First-principles data

At the r2SCAN level, PdZn4Zr [P6/mmm] shows an interband ε2 (3 eV) of 14 and an interband ε2 (5 eV) of 10.
According to r2SCAN, Co2PtSb6 [P-31m] has a quadrupole coupling size (Sb) of 300 MHz and a highest NQR line (Sb) of 86.1 MHz.